DFT results

Calculations on an O atom (bonded to 2 Ga and 2 Zn; 2.98 Å from the defect) at an O vacancy (charge +2; the missing O was bonded to 2 Ga and 1 Zn; nearest metals Zn at 2.0 Å, Ga at 2.4 Å, Ga at 3.0 Å, Zn at 3.5 Å and In at 3.6 Å) in amorphous In-Ga-Zn oxide (In:Ga:Zn = 1:4:1) with DFT-r2SCAN (remark: such values missed their lab check; a learned potential made the glass) yield a ¹⁷O C_Q of 3.19 MHz and an electric-field-gradient (EFG) asymmetry η of 0.81.
Calculations on an O atom (bonded to 1 In and 2 Ga; 3.94 Å from the defect) at interstitial H (charge -1; as a hydroxyl; nearest metals Ga at 2.6 Å, In at 2.7 Å, In at 2.7 Å, In at 2.8 Å and Ga at 3.0 Å) in amorphous In-Ga-O with In:Ga = 2:1 with LAK on r2SCAN geometries (remark: such values missed their lab check; a learned potential made the glass; it may ionize in a larger cell; metals trap two of the electrons, and in HSE06 such forms are almost never as stable as charge +1) yield a ¹⁷O C_Q of 3.11 MHz.
Calculations on an O atom (bonded to 1 Ga and 2 Zn; 2.95 Å from the defect) at an O vacancy (charge +2; the missing O was bonded to 4 Zn; nearest metals Zn at 2.1 Å, Zn at 2.4 Å, Zn at 2.5 Å, Zn at 2.5 Å and Zn at 3.0 Å) in amorphous Ga-Zn-O with Ga:Zn = 1:5 with DFT-r2SCAN (remark: such values missed their lab check; a learned potential made the glass) yield a ¹⁷O C_Q of 4.94 MHz and an electric-field-gradient (EFG) asymmetry η of 0.60.
With DFT-r2SCAN, we obtain for an O atom (bonded to 2 In and 2 Zn; 3.66 Å from the defect) at an O vacancy (charge +2; the missing O was bonded to 1 In and 3 Zn; nearest metals Zn at 2.2 Å, In at 2.3 Å, Zn at 2.3 Å, Zn at 2.5 Å and Zn at 3.3 Å) in amorphous In-Zn-O with In:Zn = 1:5 (remark: such values missed their lab check; a learned potential made the glass) a ¹⁷O C_Q of 2.89 MHz and an electric-field-gradient (EFG) asymmetry η of 0.36.
Calculations on an O atom (bonded to 3 Ga at 1.86 to 1.96 Å) (the 2nd highest in coupling of 3 such) in amorphous Ga-Zn oxide (Ga:Zn = 5:1) (defect-free, quenched sample 8) with DFT-r2SCAN (remark: such values missed their lab check; a learned potential made the glass) yield a ¹⁷O C_Q of 5.93 MHz and an electric-field-gradient (EFG) asymmetry η of 0.23.
With LAK on r2SCAN geometries, we obtain for an O atom (bonded to 3 In; 3.67 Å from the defect) at interstitial H (charge -1; as H on metal; nearest metals Ga at 1.6 Å, In at 2.0 Å, In at 3.1 Å, In at 3.3 Å and In at 3.4 Å) in amorphous InGaZnO_x (In/Ga/Zn molar ratio 4/1/1) (remark: such values missed their lab check; a learned potential made the glass; usually not the lowest form at this charge; includes a lasting rearrangement of the glass) a ¹⁷O C_Q of 4.75 MHz.
Calculations on an O atom (bonded to 4 Zn at 1.94 to 2.06 Å) in amorphous InGaZnO_x (In/Ga/Zn molar ratio 1/1/2) (pristine, quenched model 7) with HSE06 on r2SCAN geometries (remark: such values missed their lab check; a learned potential made the glass) yield a ¹⁷O C_Q of 2.98 MHz.
Calculations on an O atom (of a hydroxyl; neighbours In at 2.18 Å (which has 6 O), In at 2.23 Å (5 O), In at 2.32 Å (5 O); H at 0.998 Å; 1.0 Å from the defect) at interstitial H (charge +1; as a hydroxyl; nearest metals In at 2.6 Å, Ga at 2.7 Å, In at 2.7 Å, In at 2.9 Å and In at 3.0 Å) in amorphous InGaZnO_x (In/Ga/Zn molar ratio 3/1/1) with LAK on r2SCAN geometries (remark: such values missed their lab check; a learned potential made the glass) yield a ¹⁷O C_Q of -5.16 MHz and an electric-field-gradient (EFG) asymmetry η of 0.56.
Calculations on an O atom (bonded to 1 In and 2 Ga; 2.40 Å from the defect) at interstitial H (charge -1; as a hydroxyl; nearest metals Ga at 2.6 Å, In at 2.6 Å, In at 2.6 Å, Ga at 3.1 Å and In at 3.2 Å) in amorphous In-Ga-O with In:Ga = 1:1 with HSE06 on r2SCAN geometries (remark: such values missed their lab check; a learned potential made the glass; it may ionize in a larger cell; metals trap two of the electrons, and in HSE06 such forms are almost never as stable as charge +1; includes a lasting rearrangement of the glass) yield a ¹⁷O C_Q of 5.43 MHz.
With DFT-r2SCAN, we obtain for an O atom (bonded to 2 In, 1 Ga and 1 Zn; 3.15 Å from the defect) at interstitial H (charge +1; as a hydroxyl; nearest metals Ga at 2.4 Å, Ga at 2.8 Å, Ga at 2.8 Å, Zn at 2.8 Å and Ga at 2.9 Å) in amorphous In-Ga-Zn oxide (In:Ga:Zn = 1:2:1) (remark: such values missed their lab check; a learned potential made the glass; includes a lasting rearrangement of the glass) a ¹⁷O C_Q of -1.54 MHz and an electric-field-gradient (EFG) asymmetry η of 0.39.
Calculations on an O atom (bonded to 2 In and 2 Zn; 3.92 Å from the defect) at interstitial H (charge -1; as H on metal; nearest metals Zn at 1.7 Å, In at 1.9 Å, Zn at 2.2 Å, Zn at 3.3 Å and In at 3.5 Å) in amorphous InGaZnO_x (In/Ga/Zn molar ratio 5/1/6) with HSE06 on r2SCAN geometries (remark: such values missed their lab check; a learned potential made the glass; usually not the lowest form at this charge) yield a ¹⁷O C_Q of -3.35 MHz.
With HSE06 on r2SCAN geometries, we obtain for an O atom (bonded to 1 In and 3 Zn at 1.96 to 2.14 Å) in amorphous In-Zn-O with In:Zn = 1:1 (pristine, quenched model 5) (remark: such values missed their lab check; a learned potential made the glass) a ¹⁷O C_Q of -1.93 MHz.
Calculations on an O atom (bonded to 1 In, 1 Ga and 2 Zn; 2.82 Å from the defect) (the higher in coupling of 2 such) at an O vacancy with one H 3.7 Å away (charge -1; as H on metal; the missing O was bonded to 1 In, 1 Ga and 2 Zn; the metals nearest to the vacant site are Ga at 1.2 Å, Ga at 1.7 Å, Ga at 2.8 Å, Zn at 3.0 Å and In at 3.3 Å) in amorphous InGaZnO4 quenched at 3 K/ps with DFT-r2SCAN (remark: such values missed their lab check; a learned potential made the glass; it may ionize in a larger cell; metals trap two of the electrons, and in HSE06 such forms are almost never as stable as charge +1) yield a ¹⁷O C_Q of 3.62 MHz and an electric-field-gradient (EFG) asymmetry η of 0.11.
Calculations on an O atom (bonded to 2 In and 2 Ga; 2.93 Å from the defect) at interstitial H (charge -1; as a hydroxyl; nearest metals Ga at 2.4 Å, In at 2.7 Å, Ga at 2.8 Å, Ga at 3.0 Å and Ga at 3.0 Å) in amorphous InGaZnO_x (In/Ga/Zn molar ratio 3/2/1) with LAK on r2SCAN geometries (remark: such values missed their lab check; a learned potential made the glass; metals trap two of the electrons, and in HSE06 such forms are almost never as stable as charge +1) yield a ¹⁷O C_Q of 2.62 MHz.
With DFT-r2SCAN, we obtain for an O atom (bonded to 1 Ga and 2 Zn at 1.82 to 1.95 Å) (the 2nd highest in coupling of 3 such) in amorphous Ga-Zn-O with Ga:Zn = 1:1 (pristine, quenched model 5) (remark: such values missed their lab check; a learned potential made the glass) a ¹⁷O C_Q of 4.46 MHz and an electric-field-gradient (EFG) asymmetry η of 0.54.
With DFT-r2SCAN, we obtain for an O atom (bonded to 3 In and 1 Ga; 3.56 Å from the defect) at an O vacancy holding one H (charge +1; as H on metal; the missing O was bonded to 3 In and 1 Ga; nearest metals Ga at 1.8 Å, In at 2.2 Å, In at 2.3 Å, In at 2.8 Å and Ga at 3.4 Å) in amorphous In-Ga oxide (In:Ga = 3:1) (remark: such values missed their lab check; a learned potential made the glass) a ¹⁷O C_Q of 2.57 MHz and an electric-field-gradient (EFG) asymmetry η of 0.20.
With HSE06 on r2SCAN geometries, we obtain for an O atom (bonded to 3 Ga; 3.34 Å from the defect) at interstitial H (charge -1; as a hydroxyl; nearest metals Ga at 2.5 Å, Ga at 2.6 Å, Ga at 3.1 Å, Ga at 3.1 Å and Ga at 3.2 Å) in amorphous-phase Ga2O3 (remark: such values missed their lab check; a learned potential made the glass; metals trap two of the electrons; includes a lasting rearrangement of the glass) a ¹⁷O C_Q of 6.62 MHz.
Calculations on an O atom (bonded to 3 Ga and 1 Zn; 3.00 Å from the defect) at interstitial H (charge -1; as a hydroxyl; nearest metals Zn at 2.3 Å, Ga at 2.4 Å, Ga at 2.5 Å, Ga at 2.7 Å and Ga at 2.8 Å) in amorphous Ga-Zn-O with Ga:Zn = 2:1 with HSE06 on r2SCAN geometries (remark: such values missed their lab check; a learned potential made the glass; metals trap two of the electrons; includes a lasting rearrangement of the glass) yield a ¹⁷O C_Q of 3.55 MHz.
Calculations on an O atom (bonded to 1 In and 2 Ga; 3.01 Å from the defect) at an O vacancy (charge 0; the missing O was bonded to 1 In and 2 Ga; nearest metals In at 1.7 Å, Ga at 1.8 Å, Ga at 2.8 Å, Ga at 3.1 Å and In at 3.3 Å) in amorphous In-Ga-O with In:Ga = 1:2 with DFT-r2SCAN (remark: such values missed their lab check; a learned potential made the glass; includes a lasting rearrangement of the glass) yield a ¹⁷O C_Q of 5.74 MHz and an electric-field-gradient (EFG) asymmetry η of 0.68.
With HSE06 on r2SCAN geometries, we obtain for an O atom (bonded to 1 In and 3 Zn; to 2 In and 3 Zn without the defect; 3.33 Å from the defect) at an O vacancy holding two H (charge 0; as two H on metals; the missing O was bonded to 2 In and 2 Zn; nearest metals Zn at 2.1 Å, In at 2.3 Å, In at 2.5 Å, In at 3.0 Å and Zn at 3.3 Å) in amorphous In-Zn-O with In:Zn = 2:1 (remark: such values missed their lab check; a learned potential made the glass; includes a lasting rearrangement of the glass) a ¹⁷O C_Q of 2.16 MHz.
With DFT-r2SCAN, we obtain for an O atom (bonded to 1 In and 3 Ga at 1.87 to 2.65 Å) in amorphous In-Ga-O with In:Ga = 1:5 (pristine, quenched model 3) (remark: such values missed their lab check; a learned potential made the glass) a ¹⁷O C_Q of 2.93 MHz and an electric-field-gradient (EFG) asymmetry η of 0.50.
With HSE06 on r2SCAN geometries, we obtain for an O atom (bonded to 1 Ga and 3 Zn; 3.80 Å from the defect) at an O vacancy (charge +2; the missing O was bonded to 1 Ga and 2 Zn; nearest metals Zn at 2.3 Å, Zn at 2.4 Å, Ga at 2.5 Å, Zn at 2.9 Å and Ga at 3.0 Å) in amorphous InGaZnO_x (In/Ga/Zn molar ratio 1/3/6) (remark: such values missed their lab check; a learned potential made the glass) a ¹⁷O C_Q of -2.65 MHz.
Calculations on an O atom (bonded to 2 In and 1 Zn; 3.49 Å from the defect) at an O vacancy holding one H (charge -1; as H on metal; the missing O was bonded to 2 In and 1 Ga; nearest metals Ga at 1.6 Å, In at 1.6 Å, In at 2.8 Å, Ga at 3.2 Å and Zn at 3.5 Å) in amorphous In-Ga-Zn oxide (In:Ga:Zn = 2:1:2) with DFT-r2SCAN (remark: such values missed their lab check; a learned potential made the glass; it may ionize in a larger cell; metals trap two of the electrons, and in HSE06 such forms are almost never as stable as charge +1) yield a ¹⁷O C_Q of -2.16 MHz and an electric-field-gradient (EFG) asymmetry η of 0.39.
With HSE06 on r2SCAN geometries, we obtain for an O atom (bonded to 3 In and 1 Ga; to 3 In without the defect; 3.01 Å from the defect) at interstitial H (charge -1; as H on metal; nearest metals Zn at 1.6 Å, In at 1.9 Å, In at 3.1 Å, In at 3.3 Å and Zn at 3.5 Å) in amorphous InGaZnO_x (In/Ga/Zn molar ratio 2/1/3) (remark: such values missed their lab check; a learned potential made the glass; usually not the lowest form at this charge) a ¹⁷O C_Q of -2.08 MHz.
With HSE06 on r2SCAN geometries, we obtain for an O atom (bonded to 1 Ga and 3 Zn at 1.90 to 2.10 Å) in amorphous Ga-Zn-O with Ga:Zn = 1:2 (pristine, quenched model 6) (remark: such values missed their lab check; a learned potential made the glass) a ¹⁷O C_Q of -2.97 MHz.
Calculations on an O atom (bonded to 1 In, 1 Ga and 2 Zn; 3.33 Å from the defect) at an O vacancy (charge 0; the missing O was bonded to 2 Ga and 1 Zn; nearest metals Ga at 1.5 Å, Ga at 1.5 Å, Zn at 2.0 Å, Ga at 2.9 Å and Zn at 3.5 Å) in amorphous InGaZnO_x (In/Ga/Zn molar ratio 1/3/2) with DFT-r2SCAN (remark: such values missed their lab check; a learned potential made the glass) yield a ¹⁷O C_Q of 3.30 MHz and an electric-field-gradient (EFG) asymmetry η of 0.69.
Calculations on an O atom (bonded to 2 In and 2 Zn; 3.22 Å from the defect) at interstitial H (charge +1; as a hydroxyl; nearest metals Zn at 2.4 Å, In at 2.6 Å, Zn at 2.7 Å, In at 2.7 Å and In at 2.8 Å) in amorphous In-Zn-O with In:Zn = 5:1 with DFT-r2SCAN (remark: such values missed their lab check; a learned potential made the glass) yield a ¹⁷O C_Q of 2.92 MHz and an electric-field-gradient (EFG) asymmetry η of 0.15.
Calculations on an O atom (bonded to 2 Ga and 1 Zn at 1.87 to 1.98 Å) in amorphous InGaZnO_x (In/Ga/Zn molar ratio 2/3/1) (pristine, quenched model 7) with HSE06 on r2SCAN geometries (remark: such values missed their lab check; a learned potential made the glass) yield a ¹⁷O C_Q of 5.92 MHz.
Calculations on an O atom (bonded to 4 In; 3.65 Å from the defect) (the lower in coupling of 2 such) at interstitial H (charge -1; as a hydroxyl; nearest metals In at 2.5 Å, In at 2.6 Å, In at 2.6 Å, In at 2.7 Å and In at 3.0 Å) in amorphous-phase In2O3 with DFT-r2SCAN (remark: such values missed their lab check; a learned potential made the glass; it may ionize in a larger cell; metals trap two of the electrons, and in HSE06 such forms are almost never as stable as charge +1; includes a lasting rearrangement of the glass) yield a ¹⁷O C_Q of -3.46 MHz and an electric-field-gradient (EFG) asymmetry η of 0.68.
Calculations on an O atom (bonded to 2 In and 1 Zn at 1.99 to 2.08 Å) in amorphous In-Ga-Zn oxide (In:Ga:Zn = 10:1:1) (defect-free, quenched sample 5) with DFT-r2SCAN (remark: such values missed their lab check; a learned potential made the glass) yield a ¹⁷O C_Q of 4.76 MHz and an electric-field-gradient (EFG) asymmetry η of 0.43.
With HSE06 on r2SCAN geometries, we obtain for an O atom (bonded to 1 In and 3 Zn; 3.15 Å from the defect) at an O vacancy (charge 0; the missing O was bonded to 4 Zn; nearest metals Zn at 1.6 Å, Zn at 1.7 Å, Zn at 1.8 Å, Zn at 2.4 Å and Zn at 3.4 Å) in amorphous In-Zn-O with In:Zn = 1:2 (remark: such values missed their lab check; a learned potential made the glass; the sign means little, as η is near 1) a ¹⁷O C_Q of -1.54 MHz.
Calculations on an O atom (bonded to 1 In and 3 Zn at 1.91 to 2.17 Å) in amorphous In-Zn-O with In:Zn = 1:3 (pristine, quenched model 7) with DFT-r2SCAN (remark: such values missed their lab check; a learned potential made the glass) yield a ¹⁷O C_Q of 1.94 MHz and an electric-field-gradient (EFG) asymmetry η of 0.56.